Computed values

FOPu(100) slab in P4/nmm, thickness t = 9.8 Å by rMS-RPBEl → magnetic moment 1.67 Bohr magnetons per atom
Cl6CsInMn(11-20) slab in P312, thickness t = 6.5 Å by r²SCAN+rVV10 → magnetic moment 0.56 Bohr magnetons per atom
CoRu7(11-20) slab in P-6m2, thickness t = 6.7 Å by HSE → magnetic moment 0.80 Bohr magnetons per atom
CrZn3Zr4(110) slab in P4/mmm, thickness t = 4.6 Å by LDA → magnetic moment 0.04 Bohr magnetons per atom
Cr2FeSe4(010) slab in C2/m, thickness t = 7.2 Å by HSE12 → magnetic moment 1.43 Bohr magnetons per atom
In2O7V2(110) slab in C2/m, thickness t = 5.1 Å by GGA-PBEsol → magnetic moment 0.00 Bohr magnetons per atom
Nb2CrRu in P4/mmm, (110) surface, 4.4 Å film by mBEEF → magnetic moment 0.45 Bohr magnetons per atom
Au2MnZn(110) slab in Fm-3m, thickness t = 6.6 Å by WC → magnetic moment 1.08 Bohr magnetons per atom
Fe3Pt2Ni in C2/m, (100) surface, 6.4 Å film by r²SCAN → magnetic moment 1.80 Bohr magnetons per atom
Co2Fe3Rh in P4/mmm by HISS → magnetic moment 2.46 Bohr magnetons per atom
AlAu4Ti3(100) slab in I4/mmm, thickness t = 4.4 Å by PBEsol+SOC → magnetic moment 0.36 Bohr magnetons per atom
Co2Pt(100) slab in C2/m, thickness t = 11.6 Å by HSE → magnetic moment 1.58 Bohr magnetons per atom